{"compound": "tetragonal Al4Au3Ca2Pd", "space_group": "P-4m2, no. 115", "method": "r2SCAN meta-GGA", "plasma frequency [eV]": 4.99, "rms Fermi velocity [×10⁵ m/s]": 6.50, "resistivity times mean free path [×10⁻¹⁶ Ω m²]": 13.6, "lowest plasma frequency [eV]": 3.40, "highest plasma frequency [eV]": 5.62, "resistivity times mean free path along best axis [×10⁻¹⁶ Ω m²]": 10.8}
{"compound": "monoclinic CaMg11Rh", "space_group": "C2/m, no. 12", "method": "r2SCAN meta-GGA", "field gradient Vzz (Ca) [×10²¹ V/m²]": -0.48, "field gradient's asymmetry (Ca)": 0.31, "quadrupole coupling size (Ca) [MHz]": 0.475, "highest NQR line (Ca) [MHz]": 0.101, "field gradient Vzz (Rh) [×10²¹ V/m²]": -0.66, "field gradient's asymmetry (Rh)": 0.13}
{"compound": "orthorhombic In4La3Zn4", "space_group": "Immm, no. 71", "method": "r2SCAN meta-GGA", "nearest neighbours (Zn–Zn) [Å]": 2.52, "nearest neighbours (Zn–In) [Å]": 2.69, "nearest neighbours (La–Zn) [Å]": 3.30}
{"compound": "triclinic C16H11ClO2", "space_group": "P-1, no. 2", "method": "HSE06 hybrid DFT", "calculated least direct gap [eV]": 3.62, "calculated band gap with spin-orbit coupling [eV]": 3.58}
{"compound": "triclinic C20H6F10N2", "space_group": "P-1, no. 2", "method": "r2SCAN+rVV10", "elastic constant (C45) [GPa]": 4.3, "elastic constant (C46) [GPa]": 8.3, "elastic constant (C56) [GPa]": 7.6}
{"compound": "hexagonal ClOTl3", "space_group": "P6_3/mmc, no. 194", "method": "r2SCAN+rVV10", "field gradient Vzz (Tl) [×10²¹ V/m²]": -26.7, "field gradient's asymmetry (Tl)": 0.90, "field gradient Vzz (O) [×10²¹ V/m²]": -1.55, "field gradient's asymmetry (O)": 0.00, "quadrupole coupling size (O) [MHz]": 0.960, "highest NQR line (O) [MHz]": 0.288}
{"compound": "trigonal BaCaCu2Si2", "space_group": "P-3m1, no. 164", "method": "r2SCAN meta-GGA", "electrons per atom (filled shells, Ba 5p)": 6.0, "band centre from the Fermi level (filled shells, Ba 5p) [eV]": -13.38, "electrons per atom (filled shells, Cu 3d)": 9.7, "band centre from the Fermi level (filled shells, Cu 3d) [eV]": -3.09, "electrons per atom (filled shells, Si 3p)": 3.8, "band centre from the Fermi level (filled shells, Si 3p) [eV]": -1.85}
{"compound": "monoclinic IrNiRh", "space_group": "C2/m, no. 12", "method": "r2SCAN meta-GGA", "nearest neighbours (Rh–Rh) [Å]": 2.55, "nearest neighbours (Ni–Ir) [Å]": 2.59}